Calculated properties

formula & case & functional & remark & result \\
\hline
Si & substitutional platinum next to a hydrogen interstitial, net spin 0 μB at charge +1 and 1 μB at charge 0 & DD-r2SCAN & other motions may carry the capture; such barriers missed their lab check, and real ones can be far lower & Marcus barrier for hole capture in charge state 0 0.04 eV \\
m-HfO2 & palladium dopant on a hafnium site, net spin 1 μB at charge -3 and 0 μB at charge -4 & DD-r2SCAN & it has rearranged away from the named sites; a lower electronic state was found; one vibration describes it poorly; the host also self-traps holes; such barriers missed their lab check, and real ones can be far lower & Marcus barrier for hole capture in charge state -4 1.45 eV \\